Task: estimate the harmonic transition-state theory on rev-vdW-DF2 result for the reaction SiHCl2* → SiCl2* + H* on Si-terminated MnP-type RhSi(011) (axes b < a < c) (remark: this method missed its lab check on barriers).
Answer: decadic logarithm of the forward rate coefficient in s⁻¹ at 200 °C 10.1, decadic logarithm of the forward rate coefficient in s⁻¹ at 300 °C 10.7, decadic logarithm of the forward rate coefficient in s⁻¹ at 400 °C 11.1 and log10 kb (s⁻¹ per site, unit coverages) at 300 °C 9.2

Q: What does harmonic transition-state theory on r2SCAN+rVV10//rev-vdW-DF2 give for the CH3OH* + Cl* → CH3O* + HCl* step on the (111) surface of Rh (remark: the same calculation in rev-vdW-DF2 missed its lab check on barriers; only an estimate, as no saddle converged; the slab's lower magnetic state isn't used)?
A: The log10 of the forward rate constant in site⁻¹ s⁻¹ at 200 °C and unit coverages is -2.8, the log10 of the forward rate constant in site⁻¹ s⁻¹ at 300 °C and unit coverages is 0.0, the log10 of the forward rate constant in site⁻¹ s⁻¹ at 400 °C and unit coverages is 2.0 and the log10 kb (s⁻¹ per site, unit coverages) at 300 °C is 10.5.

Task: estimate the harmonic transition-state theory on optB88-vdW//rev-vdW-DF2 result for decomposition of adsorbed CCHCHCCHCO to adsorbed CHCCHCHC and adsorbed CO on the Ir(111) surface (remark: the same calculation in rev-vdW-DF2 missed its lab check on barriers).
Answer: decadic logarithm of the forward rate coefficient in s⁻¹ at 200 °C 10.4, decadic logarithm of the forward rate coefficient in s⁻¹ at 300 °C 11.0, decadic logarithm of the forward rate coefficient in s⁻¹ at 400 °C 11.5 and log10 kb (s⁻¹ per site, unit coverages) at 300 °C 0.6

Task: estimate the harmonic transition-state theory on r2SCAN+rVV10//rev-vdW-DF2 result for the reaction iPr-amd* → CH3CH(CH3)NCCH3* + CH3CH(CH3)N* on Al-terminated θ-CuAl2(001) (iPr-amd: N,N'-diisopropylacetamidinate) (remark: the same calculation in rev-vdW-DF2 missed its lab check on barriers).
Answer: decadic logarithm of the forward rate coefficient in s⁻¹ at 200 °C 9.0, decadic logarithm of the forward rate coefficient in s⁻¹ at 300 °C 9.5, decadic logarithm of the forward rate coefficient in s⁻¹ at 400 °C 9.9 and log10 kb (s⁻¹ per site, unit coverages) at 300 °C -1.8

Task: estimate the harmonic transition-state theory on optB88-vdW//rev-vdW-DF2 result for the reaction Mo(NH)(CO)4* → Mo(CO)4* + NH* on Mo/N-terminated β-Mo2N(001) (remark: the same calculation in rev-vdW-DF2 missed its lab check on barriers).
Answer: decadic logarithm of the forward rate coefficient in s⁻¹ at 200 °C 7.3, decadic logarithm of the forward rate coefficient in s⁻¹ at 300 °C 8.3 and decadic logarithm of the forward rate coefficient in s⁻¹ at 400 °C 9.1

Task: estimate the harmonic transition-state theory on RPBE//rev-vdW-DF2 result for Mo–O bond cleavage in adsorbed MoO on Mo(111), leaving Mo* and O*.
Answer: decadic logarithm of the forward rate coefficient in s⁻¹ at 200 °C 4.5, decadic logarithm of the forward rate coefficient in s⁻¹ at 300 °C 6.0, decadic logarithm of the forward rate coefficient in s⁻¹ at 400 °C 7.1 and log10 kb (s⁻¹ per site, unit coverages) at 300 °C 10.1

Q: What does harmonic transition-state theory on r2SCAN+rVV10//rev-vdW-DF2 give for Rh–ligand bond breaking in Rh(CH3CH(CH2)CH3)F3* to produce RhF3* + CH3CH(CH2)CH3* on the Al/Rh-terminated RhAl(110) slab (remark: the same calculation in rev-vdW-DF2 missed its lab check on barriers; an earlier saddle may be higher)?
A: The decadic logarithm of the forward rate coefficient in s⁻¹ at 200 °C is 0.2, the decadic logarithm of the forward rate coefficient in s⁻¹ at 300 °C is 2.6, the decadic logarithm of the forward rate coefficient in s⁻¹ at 400 °C is 4.3 and the log10 kb (s⁻¹ per site, unit coverages) at 300 °C is 13.1.

Task: estimate the harmonic transition-state theory on r2SCAN+rVV10//rev-vdW-DF2 result for the reaction Ru(cymene)* + O* → Ru* + cyclo[C(CH(CH3)2)CHCHC(CH3)(O)CHCH]* on Ru(10-11) (cymene: p-cymene) (remark: the same calculation in rev-vdW-DF2 missed its lab check on barriers; the saddle is only one stage's, and another may be higher; DFT didn't follow the whole path).
Answer: log10 of the forward rate constant in site⁻¹ s⁻¹ at 200 °C and unit coverages -14.8, log10 of the forward rate constant in site⁻¹ s⁻¹ at 300 °C and unit coverages -10.2, log10 of the forward rate constant in site⁻¹ s⁻¹ at 400 °C and unit coverages -7.0 and log10 kb (s⁻¹ per site, unit coverages) at 300 °C -2.0

Task: estimate the harmonic transition-state theory on r2SCAN+rVV10//rev-vdW-DF2 result for the reaction H2O* + Cl* → HCl* + OH* on Mo/Si-terminated tetragonal MoSi2(110) (remark: the same calculation in rev-vdW-DF2 missed its lab check on barriers).
Answer: log10 of the forward rate constant in site⁻¹ s⁻¹ at 200 °C and unit coverages 3.0, log10 of the forward rate constant in site⁻¹ s⁻¹ at 300 °C and unit coverages 4.6, log10 of the forward rate constant in site⁻¹ s⁻¹ at 400 °C and unit coverages 5.7 and log10 kb (s⁻¹ per site, unit coverages) at 300 °C 11.7

Task: estimate the harmonic transition-state theory on optB88-vdW//rev-vdW-DF2 result for the reaction SiBrCH3* → CH3* + SiBr* on Si-terminated C54-TiSi2(111) (remark: the same calculation in rev-vdW-DF2 missed its lab check on barriers).
Answer: decadic logarithm of the forward rate coefficient in s⁻¹ at 200 °C -1.3, decadic logarithm of the forward rate coefficient in s⁻¹ at 300 °C 1.2 and decadic logarithm of the forward rate coefficient in s⁻¹ at 400 °C 3.0

Q: What does harmonic transition-state theory on rev-vdW-DF2 give for the reaction Ta(N(CH3)2)2* + H* → Ta(N(CH3)2)* + HN(CH3)2* on N-terminated ε-TaN(10-11) (remark: this method missed its lab check on barriers; the saddle is only one stage's, and another may be higher; DFT didn't follow the whole path)?
A: The log10 of the forward rate constant in site⁻¹ s⁻¹ at 200 °C and unit coverages is -9.1, the log10 of the forward rate constant in site⁻¹ s⁻¹ at 300 °C and unit coverages is -5.3, the log10 of the forward rate constant in site⁻¹ s⁻¹ at 400 °C and unit coverages is -2.6 and the log10 kb (s⁻¹ per site, unit coverages) at 300 °C is 4.0.

Q: What does harmonic transition-state theory on RPBE//rev-vdW-DF2 give for the reaction Al(CH3)3I* → Al(CH3)2I* + CH3* on Al-terminated Al3Ta(110) (remark: only an estimate, as no saddle converged)?
A: The decadic logarithm of the forward rate coefficient in s⁻¹ at 200 °C is 8.0, the decadic logarithm of the forward rate coefficient in s⁻¹ at 300 °C is 8.9, the decadic logarithm of the forward rate coefficient in s⁻¹ at 400 °C is 9.5 and the log10 kb (s⁻¹ per site, unit coverages) at 300 °C is 5.8.

Q: What does harmonic transition-state theory on optB88-vdW//rev-vdW-DF2 give for the reaction AlH2(CH3CH(CH3)O)* → AlH2* + CH3CH(CH3)O* on Al-terminated γ-TiAl(110) (remark: the same calculation in rev-vdW-DF2 missed its lab check on barriers)?
A: The decadic logarithm of the forward rate coefficient in s⁻¹ at 200 °C is 6.9, the decadic logarithm of the forward rate coefficient in s⁻¹ at 300 °C is 7.9, the decadic logarithm of the forward rate coefficient in s⁻¹ at 400 °C is 8.6, the log10 kb (s⁻¹ per site, unit coverages) at 300 °C is 10.4 and the log10 of the fraction of gas-phase collisions with the surface that lead to reaction at 300 °C is 0.0.

Q: What does harmonic transition-state theory on RPBE//rev-vdW-DF2 give for the reaction SiF2N(CH3)2* → N(CH3)2* + SiF2* on Ni/Si-terminated NiSi(111)?
A: The decadic logarithm of the forward rate coefficient in s⁻¹ at 200 °C is 4.7, the decadic logarithm of the forward rate coefficient in s⁻¹ at 300 °C is 6.2, the decadic logarithm of the forward rate coefficient in s⁻¹ at 400 °C is 7.3 and the log10 kb (s⁻¹ per site, unit coverages) at 300 °C is 3.9.

Q: What does harmonic transition-state theory on rev-vdW-DF2 give for the SiCl2CH2CHCH2* → CH2CHCH2* + SiCl2* step on the Ni-terminated (100) facet of δ-Ni2Si, indexed with b < a < c (remark: this method missed its lab check on barriers)?
A: The decadic logarithm of the forward rate coefficient in s⁻¹ at 200 °C is 2.8, the decadic logarithm of the forward rate coefficient in s⁻¹ at 300 °C is 4.5, the decadic logarithm of the forward rate coefficient in s⁻¹ at 400 °C is 5.7 and the log10 kb (s⁻¹ per site, unit coverages) at 300 °C is 6.0.

Task: estimate the harmonic transition-state theory on rev-vdW-DF2 result for the CH2C(CH)CH2* → CH2C(CH)CH* + H* step on ruthenium/silicon-terminated CsCl-type RuSi(110) (remark: this method missed its lab check on barriers).
Answer: decadic logarithm of the forward rate coefficient in s⁻¹ at 200 °C 5.1, decadic logarithm of the forward rate coefficient in s⁻¹ at 300 °C 6.4, decadic logarithm of the forward rate coefficient in s⁻¹ at 400 °C 7.4 and log10 kb (s⁻¹ per site, unit coverages) at 300 °C 9.8